Calculated properties

With r2SCAN meta-GGA, we obtain for a (11-20)-oriented surface of LaRhCuZn (R3m, rhombohedral) (film thickness 8.5 Å) a D(E) averaged from about 0.2 eV below to about 0.2 eV above EF of 0.568 states/eV per atom.
With r2SCAN meta-GGA, we obtain for a (100)-oriented film of Ta3W2Mo (thickness t ≈ 8 Å (ordered-cell indices)) a D(E) averaged from about 0.2 eV below to about 0.2 eV above EF of 0.866 states/eV per atom.
Calculations on a (100)-oriented surface of Ag2In3 (P4/mbm, tetragonal) (film thickness 11.2 Å) with DFT (PBEsol) yield a D(E) averaged from about 0.2 eV below to about 0.2 eV above EF of 0.389 states/eV per atom.
Calculations on the (110) surface of PtNi2CuAl2 (P4mm) (6.2 Å film) with r2SCAN meta-GGA (remark: doubtful) yield a D(E) averaged from about 0.2 eV below to about 0.2 eV above EF of 0.620 states/eV per atom.
With BLYP, we obtain for a (10-10)-oriented surface of Y3AgAl3Ge2 (P-62m, hexagonal) (film thickness 18.1 Å) a D(E) averaged from about 0.2 eV below to about 0.2 eV above EF of 0.465 states/eV per atom.
With DFT (PBEsol), we obtain for Zr4N3 (I4/mmm) a D(E) averaged from about 0.2 eV below to about 0.2 eV above EF of 0.476 states/eV per atom, a modulus of rigidity (Hill average) of 105.2 GPa, a Young's modulus E in the Hill approximation of 272.5 GPa, an elastic constant C11 of 359.6 GPa, an elastic constant C12 of 194.1 GPa and an elastic constant C13 of 123.5 GPa.
Calculations on the (010) surface of Ti5NbIr6 (Immm) (10.5 Å film) with DFT-LDA yield a D(E) averaged from about 0.2 eV below to about 0.2 eV above EF of 0.616 states/eV per atom.
Calculations on the (100) surface of La2Ni2Ga (P4/mbm) (3.6 Å film) with r2SCAN+rVV10 (remark: doubtful) yield a D(E) averaged from about 0.2 eV below to about 0.2 eV above EF of 0.648 states/eV per atom.
With HSE06 hybrid DFT, we obtain for a (10-10)-oriented surface of CoNiGe (P-62m, hexagonal) (film thickness 22.8 Å) a D(E) averaged from about 0.2 eV below to about 0.2 eV above EF of 0.212 states/eV per atom, an electron spin polarization in an energy window around EF of 3.91 % and a maximum spin magnetic moment on a single atom of 1.860 μB.
Calculations on the (110) surface of HfTi4MoN6 (C2/m) (8.6 Å film) with r2SCAN+rVV10 yield a D(E) averaged from about 0.2 eV below to about 0.2 eV above EF of 0.442 states/eV per atom.
With DFT (PBEsol), we obtain for a (001)-oriented film of TiNiAl2 (approximately 12 Å thick, indexed in the ordered unit cell, with Ag on the outermost Al sites) a D(E) averaged from about 0.2 eV below to about 0.2 eV above EF of 0.601 states/eV per atom.
Calculations on the (010) surface of Zr5In (Cmmm) (6.8 Å film) with HSE06 hybrid DFT yield a D(E) averaged from about 0.2 eV below to about 0.2 eV above EF of 1.542 states/eV per atom.
With r2SCAN meta-GGA, we obtain for a (100)-oriented surface of YAu2Ga2 (P4/nmm, tetragonal) (film thickness 10.6 Å) a D(E) averaged from about 0.2 eV below to about 0.2 eV above EF of 0.479 states/eV per atom.
With r2SCAN+rVV10, we obtain for a (100)-oriented surface of CoNi2Zn (I4/mmm, tetragonal) (film thickness 3.5 Å) a D(E) averaged from about 0.2 eV below to about 0.2 eV above EF of 1.061 states/eV per atom, an electron spin polarization in an energy window around EF of -67.44 % and a maximum spin magnetic moment on a single atom of 2.024 μB.
Calculations on the (110) surface of MgHf2Zr (P4mm) (6.6 Å film) with SCAN+rVV10 yield a D(E) averaged from about 0.2 eV below to about 0.2 eV above EF of 1.250 states/eV per atom.
Calculations on TaIr (I4_1/amd, tetragonal) with r2SCAN meta-GGA yield a D(E) averaged from about 0.2 eV below to about 0.2 eV above EF of 0.507 states/eV per atom and a mean Fermi speed of 5.012 10⁵ m/s.
Calculations on a (10-11)-oriented surface of Rh2Co3 (R-3m, rhombohedral) (film thickness 11.2 Å) with r2SCAN meta-GGA yield a D(E) averaged from about 0.2 eV below to about 0.2 eV above EF of 0.957 states/eV per atom, an electron spin polarization in an energy window around EF of -56.52 % and a maximum spin magnetic moment on a single atom of 2.216 μB.
Calculations on a (100)-oriented surface of LaCu2GaGe (P4/nmm, tetragonal) (film thickness 4.2 Å) with DFT (PBEsol) yield a D(E) averaged from about 0.2 eV below to about 0.2 eV above EF of 0.944 states/eV per atom.
With DFT-LDA, we obtain for a (110)-oriented surface of TiRuRhZn (P4mm, tetragonal) (film thickness 6.5 Å) a D(E) averaged from about 0.2 eV below to about 0.2 eV above EF of 0.766 states/eV per atom.
Calculations on a (110)-oriented film of CrZn4 (approximately 13 Å thick, {210} in cubic notation, with cadmium replacing the outermost zinc) with HSE06 hybrid DFT yield a D(E) averaged from about 0.2 eV below to about 0.2 eV above EF of 0.260 states/eV per atom and an electron spin polarization in an energy window around EF of -2.92 %.
Calculations on a (100)-oriented surface of SrAuCuGe2 (I-4m2, tetragonal) (film thickness 10.9 Å) with r2SCAN+SOC (remark: doubtful) yield a D(E) averaged from about 0.2 eV below to about 0.2 eV above EF of 0.454 states/eV per atom.
Calculations on a (110)-oriented surface of TiTa2C2 (C2/c, monoclinic) (film thickness 4.4 Å) with r2SCAN meta-GGA yield a D(E) averaged from about 0.2 eV below to about 0.2 eV above EF of 0.408 states/eV per atom.
With r2SCAN meta-GGA, we obtain for a (010)-oriented film of CrPt5 (thickness ≈ 12 Å, Ir substituted for the outermost Pt) a D(E) averaged from about 0.2 eV below to about 0.2 eV above EF of 1.061 states/eV per atom, an electron spin polarization in an energy window around EF of 22.16 % and a maximum spin magnetic moment on a single atom of 2.737 μB.
Calculations on ordered TaW0.5Mo0.5 (P4mm, tetragonal) with DFT-LDA yield a D(E) averaged from about 0.2 eV below to about 0.2 eV above EF of 0.597 states/eV per atom and a mean Fermi speed of 7.260 10⁵ m/s.
With HSEsol, we obtain for a (100)-oriented surface of Co3Pt (I4/mmm, tetragonal) (film thickness 3.6 Å) (remark: doubtful: the cells may be in different spin or electronic states, so their differences needn't come from the stated change) a D(E) averaged from about 0.2 eV below to about 0.2 eV above EF of 0.270 states/eV per atom, an electron spin polarization in an energy window around EF of -32.80 % and a maximum spin magnetic moment on a single atom of 2.285 μB.
Calculations on the (10-11) surface of Cr8Ru5 (R-3m) (11.8 Å film) with DFT (PBEsol) yield a D(E) averaged from about 0.2 eV below to about 0.2 eV above EF of 1.180 states/eV per atom.
Calculations on a (110)-oriented surface of Sc4Zr (I4/m, tetragonal) (film thickness 15.2 Å) with DFT (PBEsol) yield a D(E) averaged from about 0.2 eV below to about 0.2 eV above EF of 1.445 states/eV per atom.
With BEEF-vdW, we obtain for Ti2Mo2Rh (I4/mmm, tetragonal) a D(E) averaged from about 0.2 eV below to about 0.2 eV above EF of 0.468 states/eV per atom.
With r2SCAN meta-GGA, we obtain for the (100) surface of ScNiP (Pnma) (6.3 Å film) a D(E) averaged from about 0.2 eV below to about 0.2 eV above EF of 0.697 states/eV per atom.
With r2SCAN meta-GGA, we obtain for a (010)-oriented surface of Au3GaSn (P2_1/m, monoclinic) (film thickness 4.2 Å) a D(E) averaged from about 0.2 eV below to about 0.2 eV above EF of 0.358 states/eV per atom.
Calculations on a (110)-oriented film of Pd5Sn (approximately 9 Å thick, {111} in cubic notation, with nickel replacing the outermost palladium) with HSEsol yield a D(E) averaged from about 0.2 eV below to about 0.2 eV above EF of 0.322 states/eV per atom, an electron spin polarization in an energy window around EF of -5.85 % and a maximum spin magnetic moment on a single atom of 1.033 μB.
Calculations on a (110)-oriented surface of BaYIn2 (P4/mmm, tetragonal) (film thickness 5.5 Å) with DFT (PBEsol) yield a D(E) averaged from about 0.2 eV below to about 0.2 eV above EF of 0.897 states/eV per atom.